Calculated properties

transition-state theory on optB88-vdW//r2SCAN+rVV10 (no better than guessing on published processes) gives the initial uptake of MoOF4 after the inhibitor acetylacetone (enol) (100 Pa; a layer with a one-molecule gap in each cell wherever it stays) on bare Mo(110) versus amorphous Si₃N₄ with 4.3 NH₂ and 4.3 NH per nm² (gas-phase precursor at a pressure of 10 Pa) (remark: r2SCAN+rVV10 missed its lab check on sticking probabilities; first steps on ideal surfaces, not a film's selectivity; one patch of a glass that a learned potential made; the slab has a lower form; this approach missed its lab check on selectivity; uptake on Mo(110) may be too high) a log10 of the uptake rate on Mo(110) over that on Si3N4 (250 °C) of 9.7 and a log10 of the uptake rate on Mo(110) over that on Si3N4 (400 °C) of 8.5.